DFT results

rutile TiO2 supercell (16 formula units) with 1 Dy and 1 Ta substituting for Ti atoms, lowest arrangement found, stress-free, space group Cm, the ideal rutile cell's axes a ≤ b, single domain at 0 K and fixed strain
functional: r2SCAN+rVV10 with PBEsol's Born charges and ε∞
remark: this method missed its lab check; the rutile cell can't hold a distortion that may lower it; functionals disagree on how polar it is; the cell is polar, so this may be a frozen ferroelectric's response; undoped rutile TiO2 comes out much too soft
b-axis large-signal dielectric constant κ for a ±1 MV/cm field swing: 238
induced polarization along b at 1 MV/cm (stiffer sense): 19.75 μC/cm2
stored energy density ∫E dP from 0 to 1 MV/cm along b, on the stiffer side of the P–E curve: 7.96 J/cm³
ΔPb from 0 to 1 MV/cm (E ∥ b, softer sense): 22.27 μC/cm2
stored energy density ∫E dP from 0 to 1 MV/cm along b, on the softer side of the P–E curve: 9.00 J/cm³

cubic zinc sulphide, Cr_Zn, in its lowest form at each charge
functional: HSE06 hybrid DFT
remark: not checked against measurements
ε(+1/0) − E_VBM at ΔV/V = -1.5% (hydrostatic): 0.853 eV
ε(+1/0) − E_VBM at ΔV/V = +1.5% (hydrostatic): 0.848 eV
(+1/0) transition level above the valence band maximum under -2% biaxial (001) in-plane strain, for the lowest-energy orientation: 0.806 eV
(+1/0) transition level above the valence band maximum under +2% biaxial (001) in-plane strain, for the lowest-energy orientation: 0.723 eV
(+1/0) charge transition level above the VBM at -1% strain under uniaxial stress along [110], most favorable defect orientation: 0.803 eV
(+1/0) charge transition level above the VBM at +1% strain under uniaxial stress along [110], most favorable defect orientation: 0.838 eV

Al2SiO5 in the amorphous state, reaction Al-O + NH3 → Al-NH2 + H-O of one molecule with one Al-O bond, at one 1.7 Å bond picked for a low transition state, with the attacked Al bonded to 4 O, and the leaving O to 2 Al at an angle of 126° to the bond, at the transition state
functional: r2SCAN+rVV10
remark: a learned potential made the glass; other bonds change too; the attacked bond doesn't fully break
QTAIM charge of the attacked Al center: 2.50 e
QTAIM charge of the leaving O atom: -1.55 e
Bader charge of the nitrogen from the molecule: -1.58 e
QTAIM charge of the transferred H atom: 0.60 e

reaction Si2H6* → 2 SiH3* on Rh(111) precovered with 2.5 Me-amd per nm², 1.57 nm² cell, Me-amd: N,N'-dimethylacetamidinate
functional: RPBE//rev-vdW-DF2
remark: a bond is so stretched that an adsorbate may be little more than its pieces; the path may rise further; only an estimate, as no saddle converged; further bonds break past the saddle
activation energy of the reverse reaction from the separately adsorbed products: 3.31 eV

amorphous In-Ga-Zn oxide (In:Ga:Zn = 1:1:2), Ga atom (bonded to 4 O; 2.54 Å from the defect) at interstitial H (charge -1; as H on metal; nearest metals Zn at 1.6 Å, Zn at 1.9 Å, Ga at 2.5 Å, Zn at 2.6 Å and Ga at 3.0 Å)
functional: HSE06 on r2SCAN geometries
remark: such values missed their lab check; a learned potential made the glass; usually not the lowest form at this charge
⁷¹Ga C_Q: -23.3 MHz

otherwise clean AlN(10-10) surface, reaction Al(CH3)3(g) + NH2* → NH(Al(CH3)2)* + CH4(g) (exchange with a surface group; the two bonds swap partners) at a surface Al atom, a neighbouring N bears H, 1.23 nm² cell
functional: transition-state theory on RPBE//r2SCAN+rVV10
remark: not checked against measurements
log₁₀ of the rate of crossing the barrier from the gas, per free site, in s⁻¹, at p = 1 Torr and T = 1100 °C: -2.7
log₁₀ of the rate of crossing the barrier from the gas, per free site, in s⁻¹, at p = 1 Torr and T = 1350 °C: -2.4
log₁₀ of the rate of crossing the barrier from the gas, per free site, in s⁻¹, at p = 1 Torr and T = 1600 °C: -2.1
log₁₀ of the first-order rate constant for reaction from the adsorbed state, in s⁻¹, at 1100 °C: 8.2
log₁₀ of the first-order rate constant for reaction from the adsorbed state, in s⁻¹, at 1350 °C: 9.0
log₁₀ of the first-order rate constant for reaction from the adsorbed state, in s⁻¹, at 1600 °C: 9.6

ScAl [Pm-3m], one He atom captured by the Al monovacancy, He next to 8 Sc and 6 Al
functional: r2SCAN meta-GGA
remark: not checked against measurements
interstitial He–vacancy binding energy without zero-point correction (positive = attractive): 1.42 eV
vacancy trapping energy of interstitial helium with zero-point correction (positive when trapping is favorable): 1.48 eV

WO3 [P21/c], Zn on W's site
functional: DD-RSH-CAM
remark: set by a bond between the host's own atoms, which hardly bind the guest
(+2/+1) double donor level above the valence band: 0.52 eV
(+2/+1) double donor level below the conduction band: 3.34 eV